Computed values

Compound, Functional, "d_min(C–Cu), adsorbate C to surface Cu [Å]", "d_min(N–Cu), adsorbate N to surface Cu [Å]", Longest C–C bond in the adsorbed species [Å], Maximum C–N bond distance in the adsorbate [Å]
adsorbed CH3C(CH2)NC(CH3)NC(CH2)CH2 on Cu(111), rev-vdW-DF2, 2.08, 1.96, 1.51, 1.41